Simulation summary

Dichlorobis(cyclopentadienyl)hafnium adsorbed on a full inhibitor layer of acetylacetone (enol) (bound by Hacac + OH* → C5H7O2* + H2O; 3.3 per nm²), less one molecule per cell, on amorphous HfO₂ surface bearing 6.7 OH groups per nm² (1.19 nm² cell) was studied in HSE06-D3(BJ)//r²SCAN+rVV10 (remark: not checked against measurements; one patch of a glass that a learned potential made), where its molecular adsorption energy (negative if bound) equals -0.76 eV.
MoCl5 adsorbed on a full inhibitor layer of thiophene (bound by thiophene → C4H4S*; 2.7 per nm²) on clean W(110) (1.48 nm² cell) was studied in r²SCAN+rVV10 (remark: not checked against measurements; the adsorbed precursor is ionized, so this holds only at about one per cell), where its molecular adsorption energy (negative if bound) equals -1.93 eV.
Mo(CO)6 adsorbed on a full inhibitor layer of butylamine (bound by BuNH2 → C4H11N*; 1.7 per nm²) on amorphous Si3N4 with 4.3 NH2 and 4.3 NH per nm² (1.16 nm² cell) was studied in ωB97M-V//r²SCAN+rVV10 (remark: not checked against measurements; one patch of a glass that a learned potential made; the slab has a lower form), where its molecular adsorption energy (negative if bound) equals -0.66 eV.
MoO2Cl2 adsorbed on a full inhibitor layer of chlorotrimethylsilane (bound by SiMe3Cl + H* → SiC3H9* + HCl; 2.7 per nm²), less one molecule per cell, on amorphous Al2O3 with 7.2 OH per nm² (1.11 nm² cell) was studied in r²SCAN+rVV10 (remark: not checked against measurements; one patch of a glass that a learned potential made; the slab has a lower form), where its molecular adsorption energy (negative if bound) equals -1.19 eV.
Within HSE06-D3(BJ)//r²SCAN+rVV10, (1-ethyl-1,4-cyclohexadiene)(ethylbenzene)ruthenium adsorbed on a full inhibitor layer of bis(dimethylamino)dimethylsilane (bound by SiMe2(NMe2)2 + H* → SiC4H12N* + C2H7N; 2.1 per nm²), less one molecule per cell, on amorphous SiO₂ surface bearing 4.1 OH groups per nm² (1.45 nm² cell) (remark: not checked against measurements; one patch of a glass that a learned potential made; the reference layer relaxed to a lower form; the slab has a lower form) is found to have a molecular adsorption energy (negative if bound) of -1.13 eV.
Within rev-vdW-DF2//r²SCAN+rVV10, HfCl4 adsorbed on a full inhibitor layer of butanethiol (bound by BuSH → C4H9S* + ½ H2; 5.7 per nm²) on clean Ru(0001) (1.57 nm² cell) (remark: not checked against measurements) is found to have a molecular adsorption energy (negative if bound) of -0.30 eV.
Within rev-vdW-DF2//r²SCAN+rVV10, MoCl5 adsorbed on a full inhibitor layer of 3-hexyne (bound by hexyne + H* → C6H11*; 2.7 per nm²), less one molecule per cell, on amorphous TiO₂ surface bearing 4.1 OH groups per nm² (1.46 nm² cell) (remark: not checked against measurements; one patch of a glass that a learned potential made) is found to have a molecular adsorption energy (negative if bound) of -1.16 eV.
Bis(ethylbenzene)molybdenum adsorbed on Si(100)-(2×1) with two H per dimer, one on each dimer atom (1.18 nm² cell) was studied in HSE06-D3(BJ)//r²SCAN+rVV10 (remark: not checked against measurements; a structure isn't fully relaxed; an electron probably moves on adsorption; crowded by its periodic images), where its molecular adsorption energy (negative if bound) equals -0.89 eV.
Within rev-vdW-DF2//r²SCAN+rVV10, methoxo(methyl)bis(methylcyclopentadienyl)hafnium adsorbed on bare TiN(100) (1.16 nm² cell) (remark: not checked against measurements) is found to have a molecular adsorption energy (negative if bound) of -1.05 eV.
HfCl4 adsorbed on a full inhibitor layer of acetic acid (bound by AcOH + OH* → C2H3O2* + H2O; 5.6 per nm²), less one molecule per cell, on model native oxide of Cu: Cu₂O(100), bridging OH coverage 5.6 per nm² (1.43 nm² cell) was studied in HSE06-D3(BJ)//r²SCAN+rVV10 (remark: not checked against measurements; includes a rearrangement of the surface), where its molecular adsorption energy (negative if bound) equals -1.71 eV.
Within optB88-vdW//r²SCAN+rVV10, tricarbonyl(trimethylenemethane)ruthenium adsorbed on a full inhibitor layer of butylamine (bound by BuNH2 → C4H10N* + ½ H2; 6.1 per nm²), less one molecule per cell, on clean Cu(111) (1.48 nm² cell) (remark: not checked against measurements) is found to have a molecular adsorption energy (negative if bound) of -0.70 eV.
Mo(CO)6 adsorbed on a full inhibitor layer of butanoic acid (bound by nPrCOOH → C4H7O* + O* + ½ H2; 3.9 per nm²) on clean Mo(110) (1.54 nm² cell) was studied in r²SCAN+rVV10 (remark: not checked against measurements), where its molecular adsorption energy (negative if bound) equals -0.49 eV.
Within optB88-vdW//r²SCAN+rVV10, H2 adsorbed on amorphous WO3 with 4.1 OH per nm² (a model of tungsten's native oxide), carrying the product of O-H* + MoO2Cl2 → O-MoO2Cl* + HCl (1.46 nm² cell) (remark: not checked against measurements; one patch of a glass that a learned potential made; the precursor's own reaction is doubtful) is found to have a molecular adsorption energy (negative if bound) of -0.05 eV.
Bis(acetylacetonato)dicarbonylruthenium adsorbed on a-MoO₃ with 4.1 OH/nm² (Mo native oxide model) (1.46 nm² cell) was studied in HSE06-D3(BJ)//r²SCAN+rVV10 (remark: not checked against measurements; one patch of a glass that a learned potential made), where its molecular adsorption energy (negative if bound) equals -1.26 eV.
Within r²SCAN+rVV10, HfCl4 adsorbed on clean Co(0001) (0.84 nm² cell) is found to have a molecular adsorption energy (negative if bound) of -2.20 eV.